According to r²SCAN, the Sr3Mg6Si5(10-12) surface [No. 176] (remark: may be polar) has a γ_surf of 0.9 J/m².